* a-InGaZnO4 (cooling rate 270 K/ps), In atom (bonded to 6 O; 2.29 Å from the defect) at an O vacancy (charge +2; the missing O was bonded to 1 In, 1 Ga and 2 Zn; nearest metals Zn at 1.6 Å, In at 2.3 Å, Zn at 2.3 Å, Ga at 2.7 Å and In at 3.4 Å): HSE06 on r²SCAN geometries (remark: such values missed their lab check, which had only other elements; a learned potential made the glass) ¹¹⁵In NQCC (C_Q) -89 MHz